{"compound": "K4BaI6", "space_group": "R-3c", "system": "(10-11) surface", "method": "r²SCAN+rVV10", "remark": "perhaps lowered by a distortion", "γ_surf [J/m2]": 0.20}
{"compound": "PbPo", "space_group": "Fm-3m", "system": "(311) surface", "method": "r²SCAN+rVV10", "γ_surf [J/m2]": 0.44}
{"compound": "Rh5Te8", "space_group": "P-3m1", "system": "(10-12) surface", "method": "r²SCAN+rVV10", "γ_surf [J/m2]": 0.70}
{"compound": "Y-Zr-Co compound YZrCo7", "space_group": "R-3m", "system": "(10-11)-oriented surface", "method": "r²SCAN", "γ_surf [J/m2]": 2.04}
{"compound": "UPt8", "space_group": "I4/mmm", "system": "(301) surface", "method": "r²SCAN", "γ_surf [J/m2]": 1.60}
{"compound": "BaGa2I6", "space_group": "P42/m", "system": "(101) surface", "method": "r²SCAN+rVV10", "γ_surf [J/m2]": 0.13}
{"compound": "Hf2SiAs3", "space_group": "P-4m2", "system": "(001)-oriented surface", "method": "r²SCAN", "γ_surf [J/m2]": 0.86}
{"compound": "ScZr2Co", "space_group": "Pnma", "system": "(021) surface, no spin", "method": "r²SCAN", "γ_surf [J/m2]": 1.68}
{"compound": "Ca2Pd4As3", "space_group": "I-4m2", "system": "(107) surface", "method": "PBEsol", "γ_surf [J/m2]": 0.94}
{"compound": "Cu-In compound CuIn3", "space_group": "P21/m", "system": "(001)-oriented surface", "method": "r²SCAN", "γ_surf [J/m2]": 0.44}
{"compound": "CdZn15Ge16As8P24", "space_group": "P1", "system": "(110) surface", "method": "r²SCAN", "γ_surf [J/m2]": 0.86}
{"compound": "SrAl(HAsO4)(AsO4)·2H2O", "space_group": "P21", "system": "(10-2)-oriented surface", "method": "r²SCAN+rVV10", "γ_surf [J/m2]": 0.52}